Within PBE+U, Ba2ErNi4O8 [Cmmm, orthorhombic] is found to have a formation energy from the elements of -2.08 eV/atom.
Ba<sub>2</sub>Zr<sub>2</sub>Ti<sub>3</sub>O<sub>12</sub> [R-3, #148] was studied in vdW-DF-cx (remark: doubtful: it includes the strain energy of another functional's geometry), where its formation energy from the elements equals -3.50 eV/atom.
W<sub>3</sub>TaSe<sub>3</sub>Te<sub>5</sub> [Pm, #6] was studied in DFT (LDA) (remark: doubtful: it includes the strain energy of another functional's geometry), where its formation energy from the elements equals -0.32 eV/atom.
Within DFT (LDA), ordered Ga<sub>0.5</sub>Al<sub>0.5</sub>Sb [P3m1, #156] is found to have a formation energy from the elements of -0.12 eV/atom.
Within DFT-PBE, Sn<sub>3</sub>S<sub>2</sub>Se [P-3m1, #164] is found to have a formation energy from the elements of -0.41 eV/atom.
La<sub>2</sub>Pt<sub>3</sub>Pd<sub>3</sub> [P-4m2, #115] was studied in DFT (LDA), where its formation energy from the elements equals -0.82 eV/atom.
B1 LaSe was studied in WC, where its formation energy from the elements equals -2.04 eV/atom. Measurements on it find a formation enthalpy of -398.5 kJ/mol (298.15 K, derived from measured atomisation enthalpy, Knudsen effusion mass spectrometry).
TiReS<sub>2</sub>Se<sub>2</sub> [P-6m2, #187] was studied in DFT-PBEsol (remark: doubtful: it includes the strain energy of another functional's geometry), where its formation energy from the elements equals -0.68 eV/atom.
Within PET-MAD-S 1.6 (machine-learned potential), InSb<sub>3</sub>S<sub>6</sub> [R3m, #160] (remark: doubtful: it includes the strain energy of another functional's geometry) is found to have a formation energy from the elements of -0.38 eV/atom.
Within DFT-PBE, VSnZrSe<sub>6</sub> [P3m1, #156] (remark: doubtful: it includes the strain energy of another functional's geometry) is found to have a formation energy from the elements of -0.72 eV/atom.
ordered Ta<sub>0.5</sub>Nb<sub>0.5</sub>C [Pmmn, #59] was studied in DFT-r2SCAN, where its formation energy from the elements equals -0.71 eV/atom.
Within DFT-PBEsol, Zr<sub>2</sub>TiS<sub>6</sub> [P-3m1, #164] (remark: doubtful: it includes the strain energy of another functional's geometry) is found to have a formation energy from the elements of -1.25 eV/atom.
Within PBE+D3, AuInCl<sub>4</sub> [C2/m, #12] is found to have a formation energy from the elements of -0.76 eV/atom.
Within BLYP, YAlSi<sub>2</sub>O<sub>7</sub> [C2/m, #12] (remark: doubtful: it includes the strain energy of another functional's geometry) is found to have a formation energy from the elements of -3.15 eV/atom.
Within SCAN, CaSrZr<sub>2</sub>O<sub>6</sub> [P4/mmm, #123] (remark: doubtful: it includes the strain energy of another functional's geometry) is found to have a formation energy from the elements of -3.56 eV/atom.
Sr2TiNbO6 [P4/mmm] was studied in DFT-PBE (remark: doubtful: it includes the strain energy of another functional's geometry), where its formation energy from the elements equals -3.14 eV/atom.
PrB<sub>6</sub> [Pm-3m, #221] was studied in MACE-MPA-0 (machine-learned potential) (remark: not the ground state), where its formation energy from the elements equals -0.50 eV/atom.
cubic spinel ZnGa<sub>2</sub>O<sub>4</sub> was studied in WC (remark: doubtful: it includes the strain energy of another functional's geometry), where its formation energy from the elements equals -1.90 eV/atom.
Sr<sub>3</sub>YVO<sub>6</sub> [C2/c, #15] was studied in PBE+U, where its formation energy from the elements equals -3.21 eV/atom.
Cu<sub>2</sub>NiPb [Fm-3m, #225] was studied in SevenNet-l3i5 (machine-learned potential), where its formation energy from the elements equals 0.27 eV/atom.
MgZnMn<sub>3</sub>O<sub>8</sub> [P6<sub>3</sub>mc, #186] was studied in PBE+U, where its formation energy from the elements equals -2.05 eV/atom.
Within DFT-PBE, TiMoN<sub>2</sub> [P-6m2, #187] (remark: doubtful: it includes the strain energy of another functional's geometry) is found to have a formation energy from the elements of -0.91 eV/atom.
Within DFT (LDA), ordered GaTe<sub>0.5</sub>Se<sub>0.5</sub> [P6<sub>3</sub>mc, #186] is found to have a formation energy from the elements of -0.40 eV/atom.
GaInP2 [P3m1] was studied in DFT (LDA), where its formation energy from the elements equals -0.27 eV/atom.
Within PBE+D3(BJ), Ga<sub>5</sub>PAsSb<sub>3</sub> [R3m, #160] is found to have a formation energy from the elements of -0.16 eV/atom.
SrMgO2 [R-3m] was studied in DFT-r2SCAN (remark: doubtful: it includes the strain energy of another functional's geometry), where its formation energy from the elements equals -2.74 eV/atom.
BiAsSe<sub>2</sub> [P3m1, #156] was studied in PBE+D3 (remark: doubtful: it includes the strain energy of another functional's geometry), where its formation energy from the elements equals -0.19 eV/atom.
Within DFT-PBEsol, Zr<sub>2</sub>HfO<sub>6</sub> [Immm, #71] is found to have a formation energy from the elements of -3.55 eV/atom.
Bi<sub>2</sub>VSbO<sub>8</sub> [I-4, #82] was studied in DFT-PBEsol, where its formation energy from the elements equals -1.70 eV/atom.
Within DFT-PBE, ScInN2 [R-3m] is found to have a formation energy from the elements of -0.77 eV/atom.
Cu<sub>3</sub>Ni [Pm-3m, #221] was studied in DFT-PBE (remark: doubtful: it includes the strain energy of another functional's geometry), where its formation energy from the elements equals 0.03 eV/atom.
Within PBE+D3, TlGaSeTe [P-6m2] is found to have a formation energy from the elements of -0.29 eV/atom.